r2SCAN run on MnFeSi2 (P21) finished: mass density = 6.10 g/cc, energy relative to the most stable decomposition products = 40 meV atom⁻¹, crystal binding energy relative to isolated atoms = 4.60 eV/atom, DOS at the Fermi level = 0.50 per eV per atom
r2SCAN run on GaSiO3 (I4_1/a) finished: mass density = 3.07 g/cc, energy relative to the most stable decomposition products = 133 meV atom⁻¹, crystal binding energy relative to isolated atoms = 5.59 eV/atom
r2SCAN run on MgZrO3 (R-3) finished: mass density = 4.68 g/cc, energy relative to the most stable decomposition products = 70 meV atom⁻¹, crystal binding energy relative to isolated atoms = 6.55 eV/atom
r2SCAN+rVV10 run on Sc3AsTe2 (R-3m) finished: mass density = 5.49 g/cc, energy relative to the most stable decomposition products = 6 meV atom⁻¹, crystal binding energy relative to isolated atoms = 4.95 eV/atom, DOS at the Fermi level = 0.70 per eV per atom
r2SCAN+rVV10 run on Bi2MgSnO6 (P21/c) finished: mass density = 8.63 g/cc, energy relative to the most stable decomposition products = 29 meV atom⁻¹, crystal binding energy relative to isolated atoms = 4.60 eV/atom
r2SCAN run on TiPt (P-3m1) finished: mass density = 12.89 g/cc, crystal binding energy relative to isolated atoms = 6.14 eV/atom, DOS at the Fermi level = 0.666 per eV per atom
r2SCAN+rVV10 run on Ba3Ge2N2 (P2_1/m) finished: mass density = 5.43 g/cc, energy relative to the most stable decomposition products = -25 meV atom⁻¹, crystal binding energy relative to isolated atoms = 4.29 eV/atom, DOS at the Fermi level = 0.20 per eV per atom
r2SCAN run on LiPd6Al (P4/mmm) finished: mass density = 9.68 g/cc, energy relative to the most stable decomposition products = 49 meV atom⁻¹, crystal binding energy relative to isolated atoms = 4.14 eV/atom, DOS at the Fermi level = 0.96 per eV per atom
r2SCAN+rVV10 run on ordered Hg0.5Cd0.5O (C2/m) finished: mass density = 9.49 g/cc, energy relative to the most stable decomposition products = -14 meV atom⁻¹, crystal binding energy relative to isolated atoms = 2.81 eV/atom
r2SCAN+rVV10 run on C15 HfW2 (Fd-3m) finished: mass density = 16.75 g/cc, energy relative to the most stable decomposition products = -157 meV atom⁻¹, crystal binding energy relative to isolated atoms = 7.98 eV/atom, DOS at the Fermi level = 0.36 per eV per atom [lab value: density 16.8 g/cm³ (approximate)]
r2SCAN run on Ruddlesden-Popper Ba2ZrO4 (I4/mmm) finished: mass density = 6.02 g/cc, energy relative to the most stable decomposition products = -9 meV atom⁻¹, crystal binding energy relative to isolated atoms = 6.38 eV/atom
r2SCAN+rVV10 run on perovskite YVO3 (Pnma) finished: mass density = 5.60 g/cc, energy relative to the most stable decomposition products = -53 meV atom⁻¹, crystal binding energy relative to isolated atoms = 6.93 eV/atom
r2SCAN+rVV10 run on ordered CdSn0.5Ge0.5P2 (I-4) finished: mass density = 4.73 g/cc, energy relative to the most stable decomposition products = 4 meV atom⁻¹, crystal binding energy relative to isolated atoms = 3.20 eV/atom
r2SCAN+rVV10 run on TiNb2C3 (C2/m) finished: mass density = 6.88 g/cc, energy relative to the most stable decomposition products = -4 meV atom⁻¹, crystal binding energy relative to isolated atoms = 7.74 eV/atom, DOS at the Fermi level = 0.31 per eV per atom
PBEsol run on (CH8N5)(C4N5) (P2_1) finished: mass density = 1.36 g/cc, energy relative to the most stable decomposition products = 282 meV atom⁻¹
r2SCAN run on YAu3 (Pmmn) finished: mass density = 14.23 g/cc, energy relative to the most stable decomposition products = -27 meV atom⁻¹, crystal binding energy relative to isolated atoms = 4.36 eV/atom, DOS at the Fermi level = 0.32 per eV per atom
r2SCAN run on beta′-MoO3 (P2_1/c) finished: mass density = 4.46 g/cc, energy relative to the most stable decomposition products = -33 meV atom⁻¹, crystal binding energy relative to isolated atoms = 5.61 eV/atom [lab value: MoO3 (Pnma): density 4.7 g/cm³ (given as relative density); MoO3 (rhombic, Pnma): cohesive energy 5.5367 eV per atom (0 K)]
r2SCAN+rVV10 run on HgIn4As4Se (R3m) finished: mass density = 6.09 g/cc, energy relative to the most stable decomposition products = 10 meV atom⁻¹, crystal binding energy relative to isolated atoms = 2.97 eV/atom
r2SCAN run on YbAgGe (P-62m) finished: mass density = 9.49 g/cc, energy relative to the most stable decomposition products = -18 meV atom⁻¹, crystal binding energy relative to isolated atoms = 3.49 eV/atom, DOS at the Fermi level = 1.73 per eV per atom [lab value: density 9.801 g/cm³ (ZrNiAl type, 298 K, from lattice constants)]
r2SCAN run on Cu3PSe3S (Cm) finished: mass density = 5.21 g/cc, energy relative to the most stable decomposition products = 11 meV atom⁻¹, crystal binding energy relative to isolated atoms = 3.44 eV/atom
r2SCAN run on Ba4Pt3O9 (P1) finished: mass density = 8.33 g/cc, energy relative to the most stable decomposition products = -24 meV atom⁻¹, crystal binding energy relative to isolated atoms = 5.10 eV/atom
r2SCAN run on Ca3In4O9 (Cmm2) finished: mass density = 4.85 g/cc, energy relative to the most stable decomposition products = 212 meV atom⁻¹, crystal binding energy relative to isolated atoms = 4.76 eV/atom
r2SCAN run on Ag2MgSiTeSe3 (Cm) finished: mass density = 4.95 g/cc, energy relative to the most stable decomposition products = 85 meV atom⁻¹, crystal binding energy relative to isolated atoms = 3.27 eV/atom
PBEsol run on RhBe (Pm-3m) finished: mass density = 8.91 g/cc, energy relative to the most stable decomposition products = -62 meV atom⁻¹, DOS at the Fermi level = 0.68 per eV per atom [lab value: density 9.036 g/cm³ (X-ray density)]